According to DFT (r2SCAN), a (221)-oriented surface of L21 Ni2ZrAl (no spin) has a surface energy of 2.07 J/m².